GGA-PBEsol predicts that TiSnO$_4$ (I4$_1$md, No. 109) has a lowest optical-branch frequency at the BZ center (negative for an imaginary mode) of 72.44 cm-1, a direction-averaged optical dielectric constant of 5.987, an isotropically averaged refractive index n(λ → ∞) of 2.447 and a birefringence (n$_e$ − n$_o$) of 0.175.